First-principles data

Within DFT-r2SCAN, a Zn atom (bonded to 4 O; 3.61 Å from the defect) at an O vacancy (charge 0; the missing O was bonded to 1 Ga and 2 Zn; nearest metals Zn at 1.3 Å, Ga at 1.6 Å, Ga at 2.8 Å, Zn at 2.9 Å and Zn at 3.4 Å) in amorphous In-Ga-Zn oxide (In:Ga:Zn = 1:3:6) (remark: such values missed their lab check; a learned potential made the glass) is found to have a ⁶⁷Zn NMR quadrupolar coupling parameter C_Q of -13.6 MHz and a ηQ of 0.48.
A Zn atom (neighbours O at 1.92, 1.94 and 2.27 Å; H at 1.58 Å; nearest metal Zn at 2.73 Å; 1.58 Å from the defect) at interstitial H (charge -1; as H on metal; nearest metals Zn at 1.6 Å, Zn at 2.0 Å, Zn at 2.7 Å, Zn at 2.9 Å and Zn at 3.0 Å) in amorphous GaZnO_x (Ga/Zn = 1/2) was studied in DFT-r2SCAN (remark: such values missed their lab check; a learned potential made the glass; usually not the lowest form at this charge; includes a lasting rearrangement of the glass), where its ⁶⁷Zn NMR quadrupolar coupling parameter C_Q equals 35.7 MHz and its ηQ equals 0.81.
Within DFT-r2SCAN, a Zn atom (neighbours O at 1.90, 1.93 and 2.11 Å; H at 1.55 Å; nearest metal Zn at 2.55 Å; 1.55 Å from the defect) at an O vacancy with one H 3.5 Å away (charge -1; as H on metal; the missing O was bonded to 1 In and 3 Zn; the metals nearest to the vacant site are Zn at 1.5 Å, Zn at 2.0 Å, Zn at 2.1 Å, In at 2.1 Å and In at 3.5 Å) in amorphous InZnO_x (In/Zn = 1/3) (remark: such values missed their lab check; a learned potential made the glass; it may ionize in a larger cell; metals trap two of the electrons, and in HSE06 such forms are almost never as stable as charge +1; the sign means little, as η is near 1) is found to have a ⁶⁷Zn NMR quadrupolar coupling parameter C_Q of -27.9 MHz and a ηQ of 0.89.
Within HSE06 on r2SCAN geometries, a Zn atom (bonded to 4 O; 3.61 Å from the defect) at an O vacancy (charge 0; the missing O was bonded to 1 Ga and 3 Zn; nearest metals Zn at 1.6 Å, Ga at 1.6 Å, Zn at 1.8 Å, Ga at 3.0 Å and Zn at 3.0 Å) in amorphous GaZnO_x (Ga/Zn = 1/1) (remark: such values missed their lab check; a learned potential made the glass; the sign means little, as η is near 1) is found to have a ⁶⁷Zn NMR quadrupolar coupling parameter C_Q of -12.4 MHz.
A Zn atom (bonded to 4 O at 1.91 to 2.08 Å) in amorphous GaZnO_x (Ga/Zn = 1/5) (quenched, defect-free, sample ID 3) was studied in LAK on r2SCAN geometries (remark: such values missed their lab check; a learned potential made the glass), where its ⁶⁷Zn NMR quadrupolar coupling parameter C_Q equals -21.7 MHz.
Within LAK on r2SCAN geometries, a Zn atom (bonded to 4 O; 3.59 Å from the defect) (the higher in coupling of 2 such) at an O vacancy (charge +2; the missing O was bonded to 1 In and 3 Zn; nearest metals Zn at 2.4 Å, Zn at 2.5 Å, Zn at 2.7 Å, Zn at 3.1 Å and In at 3.1 Å) in amorphous InZnO_x (In/Zn = 1/5) (remark: such values missed their lab check; a learned potential made the glass; includes a lasting rearrangement of the glass) is found to have a ⁶⁷Zn NMR quadrupolar coupling parameter C_Q of 25.0 MHz.
Within LAK on r2SCAN geometries, a Zn atom (bonded to 4 O; 4.00 Å from the defect) at an O vacancy (charge 0; the missing O was bonded to 1 In and 2 Zn; nearest metals Zn at 1.2 Å, In at 1.8 Å, Zn at 2.5 Å, Zn at 3.3 Å and Zn at 3.3 Å) in amorphous multicomponent oxide with In, Ga and Zn cations in a mole ratio of 2:1:3 (remark: such values missed their lab check; a learned potential made the glass) is found to have a ⁶⁷Zn NMR quadrupolar coupling parameter C_Q of -10.2 MHz.
Within LAK on r2SCAN geometries, a Zn atom (bonded to 4 O; 3.21 Å from the defect) at interstitial H (charge -1; as a hydroxyl; nearest metals Ga at 2.4 Å, Zn at 2.5 Å, Zn at 3.1 Å, Ga at 3.1 Å and Zn at 3.2 Å) in amorphous GaZnO_x (Ga/Zn = 2/1) (remark: such values missed their lab check; a learned potential made the glass; it may ionize in a larger cell; metals trap two of the electrons) is found to have a ⁶⁷Zn NMR quadrupolar coupling parameter C_Q of 21.1 MHz.